Simulation summary

crystal	symmetry	case	theory	remark	result
Hf3Cu	P4/mmm	(110) surface, 4.4-Å-thick slab	rVV10	doubtful: it includes the strain energy of another functional's geometry	surface energy 1.84 J m⁻²
NiSi	-	(001) slab, around 8 angstroms thick, outermost nickel swapped out for cobalt	GGA-PBEsol	-	average nearest-neighbour interatomic distance 2.243 Å; height difference Δz between the highest and lowest atoms 6.564 Å; distance from a substituted site to the nearest host atom in the film 2.213 Å